DFT results

PBEsol ΔSCF on r²SCAN+rVV10 geometries predicts that a C atom (in a molecule with no bond to the surface; bonded to 3 H and C) of intact adsorbed EtCOOH on α-cristobalite SiO2(101) with 2.4 OSiMe3 and 2.4 OH per nm² (coverage 0.61 per nm²) (remark: its lab check passed, but had no case like this; one of several forms of this termination; at best metastable, as a reacted form is lower) has a C 1s binding energy (referenced to the vacuum level of the adsorbate-free surface, calibrated to one measured line) of 289.96 eV.
r²SCAN ΔSCF on r²SCAN+rVV10 geometries predicts that a C atom (bonded to H, N and C; one of 2 alike) of intact adsorbed pyridine on adsorbate-free In₂O₃(111) in the bixbyite structure (coverage 0.56 per nm²) (remark: less sure, as electrons probably drifted into a level that the hole pulls down) has a C 1s binding energy (referenced to the vacuum level of the adsorbate-free surface, calibrated to one measured line) of 291.41 eV.
HSE06 ΔSCF on r²SCAN+rVV10 geometries predicts that a C atom (in C2H3O2; bonded to 2 O and C) of reacted acetic acid (split into C2H3O2 (on Zn) and H (on F)) on fluorinated wurtzite ZnO(0001), with 5.6 bridging F per nm² (coverage 0.92 per nm²) (remark: its lab check passed, but had no case like this; the slab has an unscreened polarization field; the slab's own field lowers the top's lines by roughly 0.2 eV against the substrate's; other products may be lower; less sure, as electrons probably drifted into a level that the hole pulls down) has a C 1s binding energy (referenced to the vacuum level of the adsorbate-free surface, calibrated to one measured line) of 294.24 eV.
PBEsol ΔSCF on r²SCAN+rVV10 geometries predicts that a C atom (bonded to 2 F and 2 C; one of 4 alike) of intact adsorbed octafluorocyclobutane on pristine monoclinic ZrO₂(-111) (coverage 0.75 per nm²) (remark: its lab check passed, but had no case like this) has a C 1s binding energy (referenced to the vacuum level of the adsorbate-free surface, calibrated to one measured line) of 296.52 eV.
PBEsol ΔSCF on r²SCAN+rVV10 geometries gives a C atom (bonded to H, N and C; C-N 1.34 Å, C-C 1.41 Å) of intact adsorbed pyrrole on bare Ge(100) slab with p(2×2) dimer buckling (coverage 0.78 per nm²) (remark: less sure, as electrons probably drifted into a level that the hole pulls down) a C 1s binding energy (referenced to the vacuum level of the adsorbate-free surface, calibrated to one measured line) of 290.31 eV.
PBEsol ΔSCF on r²SCAN+rVV10 geometries predicts that a C atom (bonded to 3 H and Si; one of 2 alike) of intact adsorbed SiMe2(NMe2)2 on pristine monoclinic HfO₂(001) (coverage 0.95 per nm²) (remark: its lab check passed, but had no case like this; the surface is metastable, as it has a lower form; a bond of the surface opens) has a C 1s binding energy (referenced to the vacuum level of the adsorbate-free surface, calibrated to one measured line) of 290.03 eV.
r²SCAN ΔSCF on r²SCAN+rVV10 geometries gives a C atom (in C4H12NSi; bonded to 2 H, N and C; one of 2 alike) of the adsorbed product of the step N-H* + SiH2(NEt2)2 → N-SiH2(NEt2)* + HNEt2 on NH/TiN(111) (1 ML, bulk-continuation N sites) (coverage 1.08 per nm²) (remark: its lab check passed, but had no case like this; an idealized termination; the product may have lower forms; the hole is probably overscreened in this small cell) a C 1s binding energy (referenced to the Fermi level, calibrated to one measured line) of 287.15 eV.
RPBE ΔSCF on r²SCAN+rVV10 geometries gives a C atom (bonded to H, 2 C and Hf; C-C 1.40 to 1.43 Å, C-Hf 2.50 Å; one of 3 alike) of intact adsorbed Hf(MeCp)2Me(OMe) on pristine Ru(0001) (coverage 0.63 per nm²) (remark: its lab check passed, but had no case like this; partly dissociated, with a bond stretched by over 18%; at best metastable, as a reacted form is lower) a C 1s binding energy (referenced to the Fermi level, calibrated to one measured line) of 284.45 eV.
PBEsol ΔSCF on r²SCAN+rVV10 geometries gives a C atom (in C4H8O; bonded to H, O and C, and to O of the surface) of reacted butanal (turned into C4H9O2 (with OH from the slab, on Ti)) on hydroxylated anatase TiO₂(001) surface (4.7 terminal OH/nm²) (coverage 0.78 per nm²) (remark: the real surface's full reconstruction is left out; other products may be lower) a C 1s binding energy (referenced to the vacuum level of the adsorbate-free surface, calibrated to one measured line) of 293.20 eV.
r²SCAN ΔSCF on r²SCAN+rVV10 geometries gives a C atom (in C6H18N3Ti; bonded to 3 H and N; one of 6 alike) of the adsorbed product of the step O-H* + Ti(NMe2)4 → O-Ti(NMe2)3* + HNMe2 on hydroxylated h-La₂O₃(0001) with 10.0 OH nm⁻² (coverage 0.83 per nm²) (remark: its lab check passed, but had no case like this; one of several forms of this termination; the surface is metastable, as it has a lower form; the product may have lower forms; a little less sure, as it converged slowly) a C 1s binding energy (referenced to the vacuum level of the adsorbate-free surface, calibrated to one measured line) of 289.30 eV.
RPBE ΔSCF on r²SCAN+rVV10 geometries gives a C atom (bonded to H and 2 C, and to Ir of the surface; C-C 1.44 to 1.48 Å, C-surface Ir 2.23 Å) of intact adsorbed RuCp2 on pristine Ir(111) (coverage 0.98 per nm²) (remark: its lab check passed, but had no case like this; partly dissociated, with a bond stretched by over 18%; at best metastable, as a reacted form is lower) a C 1s binding energy (referenced to the Fermi level, calibrated to one measured line) of 284.22 eV.
PBEsol ΔSCF on r²SCAN+rVV10 geometries predicts that a C atom (bonded to H and 2 C) of intact adsorbed hexafluoroacetylacetone (enol) on clean InP(110) slab (coverage 0.68 per nm²) (remark: its lab check passed, but had no case like this) has a C 1s binding energy (referenced to the vacuum level of the adsorbate-free surface, calibrated to one measured line) of 289.10 eV.
PBEsol ΔSCF on r²SCAN+rVV10 geometries gives a C atom (bonded to 3 H and Al; one of 2 alike) of intact adsorbed AlMe2(OiPr) on amorphous Al₂O₃ with 7.2 F atoms/nm² (coverage 0.90 per nm²) (remark: its lab check passed, but had no case like this; one small patch, and a learned potential made the glass; the surface is metastable, as it has a lower form; a bond of the surface opens) a C 1s binding energy (referenced to the vacuum level of the adsorbate-free surface, calibrated to one measured line) of 289.17 eV.
HSE06 ΔSCF on r²SCAN+rVV10 geometries gives a C atom (in C2H6Al; bonded to 3 H and Al; one of 2 alike) of the adsorbed product of the step Si-H* + AlMe3 → Si-AlMe2* + CH4 on Si0.5Ge0.5(100)-(2×1), with one H on each dimer atom (coverage 0.82 per nm²) (remark: its lab check passed, but had no case like this; one random arrangement of the alloy; the product may have lower forms) a C 1s binding energy (referenced to the vacuum level of the adsorbate-free surface, calibrated to one measured line) of 288.52 eV.
PBEsol ΔSCF on r²SCAN+rVV10 geometries gives a C atom (in C5H16NSi, which has no bond to the surface; bonded to 3 H and N; C-N 1.48 Å) of reacted SiMe3(NMe2) (turned into C5H16NSi (with H from the slab, with no bond to the surface)) on am-Ta₂O₅ with a surface OH concentration of 4.7 per nm² (coverage 0.79 per nm²) (remark: its lab check passed, but had no case like this; one small patch, and a learned potential made the glass; the surface is metastable, as it has a lower form; other products may be lower) a C 1s binding energy (referenced to the vacuum level of the adsorbate-free surface, calibrated to one measured line) of 291.86 eV.
PBEsol ΔSCF on r²SCAN+rVV10 geometries predicts that a C atom (in C6MoO6; bonded to O and Mo, and to 3 Ta of the surface; one of 4 alike) of reacted Mo(CO)6 (split into C5MoO5 (on Ta) and CO (on Ta)) on bare θ-TaN(0001), ending in Ta (coverage 1.12 per nm²) (remark: its lab check passed, but had no case like this; the surface is metastable, as it has a lower form; other products may be lower) has a C 1s binding energy (referenced to the Fermi level, calibrated to one measured line) of 284.70 eV.
r²SCAN ΔSCF predicts that an added C atom (bonded to 2 O at 1.27 to 1.30 Å and 1 N at 1.32 Å; 1.3 Å outside the electrode's outer plane) at interstitial C (1.3 Å outside the electrode's outer plane) in a stack of TiN(001)/monoclinic ZrO₂(010)/TiN(001) capacitor with excess oxygen (5.5 atoms/nm²) (remark: atoms' shifts narrowly missed their lab check; one small model of the interface; the oxide's binding energies are probably too high) has a C 1s BE (vs. EF, calibrated to one measured line) of 288.20 eV.
PBEsol ΔSCF on r²SCAN+rVV10 geometries predicts that a C atom (bonded to 2 H, O and C; one of 3 alike) of intact adsorbed (3-aminopropyl)triethoxysilane on pristine Cu(111) (coverage 0.67 per nm²) (remark: its lab check passed, but had no case like this) has a C 1s binding energy (referenced to the Fermi level, calibrated to one measured line) of 286.07 eV.
PBEsol ΔSCF on r²SCAN+rVV10 geometries gives a C atom (bonded to 3 H and Si; one of 3 alike) of intact adsorbed SiMe3(NMe2) on clean Cu₂O(111) slab (coverage 0.81 per nm²) (remark: its lab check passed, but had no case like this; another termination may be more stable; the surface is metastable, as it has a lower form) a C 1s binding energy (referenced to the vacuum level of the adsorbate-free surface, calibrated to one measured line) of 289.46 eV.
RPBE ΔSCF on r²SCAN+rVV10 geometries gives a C atom (in C9H15Pt; bonded to 3 C and Pt) of the adsorbed product of the step Pt(MeCp)Me3 → C9H15Pt* + H* (Pt(MeCp)Me3 dissociates at a C-H bond of the ring's methyl) on O-covered Pt(111) (0.25 ML, fcc sites, 2×2) (coverage 0.94 per nm²) (remark: its lab check passed, but had no case like this; the program warned about the relaxation's electronic state; the product may have lower forms) a C 1s binding energy (referenced to the Fermi level, calibrated to one measured line) of 284.44 eV.
RPBE ΔSCF on r²SCAN+rVV10 geometries predicts that a C atom (in C4F4; bonded to F and 2 C; C-F 1.35 Å, C-C 1.35 to 1.45 Å) of reacted hexafluorobutadiene (split into 2 × F (on Al) and C4F4 (on Al)) on pristine Al(111) (coverage 0.91 per nm²) (remark: its lab check passed, but had no case like this; other products may be lower) has a C 1s binding energy (referenced to the Fermi level, calibrated to one measured line) of 286.10 eV.
RPBE ΔSCF on r²SCAN+rVV10 geometries predicts that a C atom (bonded to 3 H and O) of intact adsorbed SiMe3(OMe) on pristine C54 TiSi₂(001) (coverage 0.64 per nm²) (remark: its lab check passed, but had no case like this; the thin slab distorts; the surface is metastable, as it has a lower form; at best metastable, as a reacted form is lower; a bond of the surface opens) has a C 1s binding energy (referenced to the Fermi level, calibrated to one measured line) of 286.96 eV.
r²SCAN ΔSCF on r²SCAN+rVV10 geometries gives a C atom (bonded to 3 H and C; C-C 1.53 Å; one of 2 alike) of intact adsorbed AlEt3 on pristine W(110) (coverage 0.88 per nm²) (remark: its lab check passed, but had no case like this; at best metastable, as a reacted form is lower) a C 1s binding energy (referenced to the Fermi level, calibrated to one measured line) of 284.63 eV.